DFT results

| Compound | Symmetry | Method | Permittivity at 633 nm (ε1) | Permittivity at 633 nm (ε2) |
|---|---|---|---|---|
| ScPd2AgAl2 | P-3m1 | r2SCAN | -7.8 | 11 |
| monoclinic Co3Fe2 | C2/m, No. 12 | r2SCAN | -3.9 | 18 |
| orthorhombic Au4SiBi | Cmcm, No. 63 | r2SCAN | -8.2 | 26 |
| tetragonal IrYAsO | P4/nmm, No. 129 | r2SCAN | 8.5 | 6.0 |
| monoclinic YLaCa2Te4 | P2/m, No. 10 | r2SCAN+rVV10 | 3.1 | 2.0 |
| Hf6RhGa2 | P-62m | r2SCAN | 4.1 | 19 |
| ScZr2Cu | Immm | r2SCAN | -3.8 | 20 |
| cubic GaNiMn6N2 | Fm-3m, No. 225 | r2SCAN | 8.9 | 17 |
| tetragonal RhNbHf2 | P4/mmm, No. 123 | r2SCAN | -5.7 | 21 |
| orthorhombic Al3Ag | Pmmn, No. 59 | r2SCAN | -37 | 36 |
| cubic Bi12Ni4Sr | Im-3, No. 204 | r2SCAN+rVV10 | -8.2 | 24 |
| Mg6ZnGa | Amm2 | r2SCAN | -35 | 19 |
| orthorhombic SnInHf4 | Cmmm, No. 65 | r2SCAN | -0.07 | 28 |
| orthorhombic ZnPdZr | Immm, No. 71 | r2SCAN | -7.5 | 27 |
| Ni2IrZn3 | P-3m1 | r2SCAN | -6.4 | 19 |
| BaIn3Al | I4mm | r2SCAN | 0.56 | 28 |